Calculations on rhombohedral Ge2 Sb1 Ta1(11$\bar{2}$0) surface (space group R3m, #160) (3.7 Å thick layer) with GGA-PBE yield an E$_{vac}$ − E$_{VBM}$ of 4.84 eV.
With r²SCAN, we obtain for 4H-Ge(0001) surface (H-terminated 6.7 Å slab) an E$_{vac}$ − E$_{VBM}$ of 4.73 eV.
Calculations on the (100) surface of WTiO4 (space group Imm2) (4.0 Å film) with r²SCAN yield an E$_{vac}$ − E$_{VBM}$ of 4.63 eV.
Calculations on a 2D sheet of Br2 Mo1 P2 W1 with r²SCAN (remark: doubtful) yield an E$_{vac}$ − E$_{VBM}$ of 3.43 eV.
Calculations on a 2D sheet of hexagonal S1 Se1 Sn1 (space group P6$_{3}$mc, #186) (2-layer stack) with LDA+SOC (remark: doubtful) yield an E$_{vac}$ − E$_{VBM}$ of 6.38 eV.
With GGA-PBE, we obtain for tetragonal Cu1 H2 Li1(110) surface (space group I$\bar{4}$2d, #122) (7.5 Å thick layer) an E$_{vac}$ − E$_{VBM}$ of 4.22 eV.
With HSE06@PBE, we obtain for trigonal Ge5 Si1(11$\bar{2}$0) surface (space group P3m1, #156) (H-terminated 6.1 Å slab) an E$_{vac}$ − E$_{VBM}$ of 5.04 eV.
With HSEsol, we obtain for rhombohedral Hg1 Te2 Zn1(11$\bar{2}$0) surface (space group R3m, #160) (11.1 Å thick layer) an E$_{vac}$ − E$_{VBM}$ of 5.51 eV.
Calculations on the (100) surface of ZrO2 (space group P42/nmc) (5.4 Å film) with GGA-PBEsol yield an E$_{vac}$ − E$_{VBM}$ of 4.76 eV.
With HSE06@PBE, we obtain for a 2D sheet of monoclinic Ge1 Se1 Sn1 Te1 (space group Pm, #6) (3-layer stack) (remark: doubtful) an E$_{vac}$ − E$_{VBM}$ of 3.94 eV.
As measured, AlN (P63mc) has an ionisation energy of 9.5 eV (air-exposed epitaxial film, unchanged after sputter and anneal, synchrotron ARUPS). With GGA-PBEsol, we obtain for the (110) surface of AlN (space group F-43m) (9.3 Å film) an E$_{vac}$ − E$_{VBM}$ of 5.73 eV.
With HSE06@PBE, we obtain for the (100) surface of Al3PAs2 (space group I-4m2) (4.0 Å film) an E$_{vac}$ − E$_{VBM}$ of 6.18 eV.